* MoSi2 (I4/mmm), H_i migration, at the highest-energy saddle point for 3D diffusion, H coordinated by 2 Si: r²SCAN vibrational energy ħω of H in the fixed host (lower of two modes across the path) 71 meV, vibrational energy ħω of H in the fixed host (higher of two modes across the path) 278 meV
* CoSi2 (Fm-3m), V_Co–H complex, H in 2-fold Si coordination: r²SCAN vibrational energy ħω of H in the fixed host (lowest of three modes) 56 meV, vibrational energy ħω of H in the fixed host (middle of three modes) 117 meV, vibrational energy ħω of H in the fixed host (highest of three modes) 147 meV
* HfB2 (P6/mmm), H_i migration, highest-energy transition state of (001) in-plane migration, H neighboring 2 B: r²SCAN vibrational energy ħω of H in the fixed host (lower of two modes across the path) 202 meV, vibrational energy ħω of H in the fixed host (higher of two modes across the path) 256 meV
* WSi2 (I4/mmm), V_W–H complex, H in 1-fold Si coordination: r²SCAN vibrational energy ħω of H in the fixed host (lowest of three modes) 61 meV, vibrational energy ħω of H in the fixed host (middle of three modes) 61 meV, vibrational energy ħω of H in the fixed host (highest of three modes) 238 meV
* Ta4N5 (I4/m), H interstitial (H_i), H at its preferred site, with 1 N in its coordination shell: r²SCAN vibrational energy ħω of H in the fixed host (lowest of three modes) 104 meV, vibrational energy ħω of H in the fixed host (middle of three modes) 106 meV, vibrational energy ħω of H in the fixed host (highest of three modes) 394 meV
* Ti5Si3 (P6_3/mcm), H_i migration, highest saddle point along the three-dimensional migration path, H adjacent to 2 Si and 4 Ti: r²SCAN vibrational energy ħω of H in the fixed host (lower of two modes across the path) 77 meV, vibrational energy ħω of H in the fixed host (higher of two modes across the path) 174 meV